First-principles data

PBE predicts that tetragonal perovskite SrHfO3 ((001) in-plane biaxial strain of +4.5%) (remark: doubtful) has an energy relative to the unstrained cell of 47.18 meV/atom.

PET-MAD-S 1.6+D3(BJ) (machine-learned potential) gives Sn4Se3S5 [No. 8] ((001) in-plane biaxial strain of +0.75%) an energy relative to the unstrained cell of 1.263 meV/atom and a mean in-plane stress, positive in tension of 1.101 GPa.

Vashishta (force field) predicts that 21R-SiC ([0001]–[1-100] shear strain: +6.75%) has an energy relative to the unstrained cell of 17.77 meV/atom and a shear stress of 7.999 GPa.

SevenNet-0 (machine-learned potential) gives a nanosheet of VS2 (εyy = +3%, other strain components zero, y in-plane and ⊥ shortest lattice vector) an energy relative to the unstrained cell of 4.860 meV/atom and a uniaxial stress, positive in tension of 1.688 N/m.

PET-MAD-S 1.6+D3(BJ) (machine-learned potential) predicts that Sc5InN6 [No. 12] (+3% biaxial (001) strain at constant perpendicular cell length) has an energy relative to the unstrained cell of 27.97 meV/atom and a mean in-plane stress, positive in tension of 12.05 GPa.

PBEsol gives In3Al4P3As4 [No. 160] (under uniaxial strain of -0.8% in the [0001] direction) an energy relative to the unstrained cell of 0.558 meV/atom and a uniaxial stress, positive in tension of -0.933 GPa.

rigid-ion Morse (force field) gives cubic BaTiO3 ([001] axis strained by +2%, remaining dimensions unchanged) an energy relative to the unstrained cell of 3.404 meV/atom and a uniaxial stress, positive in tension of 4.121 GPa.

r2SCAN predicts that CsRbPtI6 [No. 216] ((111) in-plane biaxial strain of -0.8%) has an energy relative to the unstrained cell of 0.471 meV/atom and a mean in-plane stress, positive in tension of -0.207 GPa.

MACE-MPA-0 (machine-learned potential) predicts that Sr2ZrRuO6 [No. 12] (under uniaxial strain of +3% in the [100] direction) has an energy relative to the unstrained cell of 6.037 meV/atom and a uniaxial stress, positive in tension of 4.827 GPa.

SevenNet-l3i5+D3(BJ) (machine-learned potential) predicts that LiCa3MgB3N6 [No. 166] (+3.6% biaxial (0001) strain at constant perpendicular cell length) has an energy relative to the unstrained cell of 18.77 meV/atom and a mean in-plane stress, positive in tension of 6.468 GPa.

PET-MAD-S 1.6 (machine-learned potential) predicts that ZrTa2Nb3N6 [Cm] (-0.75% uniaxial strain along [001]) has an energy relative to the unstrained cell of 0.862 meV/atom and a uniaxial stress, positive in tension of -3.372 GPa.

Stillinger-Weber (force field) predicts that Cd8S4Se3Te [No. 6] (under uniaxial strain of -1% in the [001] direction) has an energy relative to the unstrained cell of 0.795 meV/atom and a uniaxial stress, positive in tension of -0.945 GPa.

PET-OMat-S (machine-learned potential) predicts that TaNbCo6 [P-6m2] (-0.75% uniaxial strain along [11-20]) has an energy relative to the unstrained cell of 0.597 meV/atom and a uniaxial stress, positive in tension of -2.113 GPa.

PBEsol gives YSc4InN6 [No. 38] ((001) in-plane biaxial strain of +1.2%) an energy relative to the unstrained cell of 2.270 meV/atom and a mean in-plane stress, positive in tension of 2.326 GPa.

PBEsol gives SiGe [No. 166] ([11-20] axis strained by +2%, remaining dimensions unchanged) an energy relative to the unstrained cell of 4.171 meV/atom and a uniaxial stress, positive in tension of 3.096 GPa.

LDA predicts that h-BN [P63/mmc] (+3% uniaxial strain along [0001]) has an energy relative to the unstrained cell of 0.450 meV/atom and a uniaxial stress, positive in tension of 0.705 GPa.

PBE gives HfZrO4 [No. 115] ((001) in-plane biaxial strain of -3%) an energy relative to the unstrained cell of 36.42 meV/atom and a mean in-plane stress, positive in tension of -17.79 GPa.

PET-OMAD-S (machine-learned potential) gives HfMoN2 [No. 187] ((0001) in-plane biaxial strain of +0.75%) an energy relative to the unstrained cell of 1.584 meV/atom and a mean in-plane stress, positive in tension of 3.215 GPa.

PET-OMat-S (machine-learned potential) predicts that LaYAl2O6 [I-42m] (-1% biaxial strain in the (001) plane) has an energy relative to the unstrained cell of 2.197 meV/atom and a mean in-plane stress, positive in tension of -3.343 GPa.

PET-OMat-S (machine-learned potential) predicts that PdNi3Ge4 [No. 6] (-2.4% biaxial (010) strain at constant perpendicular cell length) has an energy relative to the unstrained cell of 15.25 meV/atom and a mean in-plane stress, positive in tension of -7.470 GPa.

PET-OMat-S (machine-learned potential) gives HfGe2TiO8 [No. 12] ((010) in-plane biaxial strain of -1%) an energy relative to the unstrained cell of 2.341 meV/atom and a mean in-plane stress, positive in tension of -3.565 GPa.

LDA predicts that WS2 [No. 194] ([11-20] axis strained by +2%, remaining dimensions unchanged) has an energy relative to the unstrained cell of 5.346 meV/atom and a uniaxial stress, positive in tension of 4.910 GPa.

PBE predicts that wurtzite ZnSe (+1.5% biaxial (0001) strain at constant perpendicular cell length) has an energy relative to the unstrained cell of 5.057 meV/atom and a mean in-plane stress, positive in tension of 1.968 GPa.

PET-OMat-S (machine-learned potential) gives Ba2TiNbO6 [P4/mmm] (+2% biaxial strain in the (001) plane) an energy relative to the unstrained cell of 10.12 meV/atom and a mean in-plane stress, positive in tension of 5.804 GPa.